Computed values

- bixbyite indium sesquioxide (#206), Se_O, charge +1, spin 1/2, about C1 symmetry, nucleus: In with 5 O at 2.09 to 2.24 Å and 1 Se at 2.90 Å, 2.9 Å from the atom with the most spin: r²SCAN on HSE06 geometries (remark: this charge is never the stable one; the isotropic part lacks core polarization) ¹¹⁵In isotropic hyperfine constant 38.3 MHz, axial component of the ¹¹⁵In hyperfine tensor, (A∥ − a_iso)/2 11.8 MHz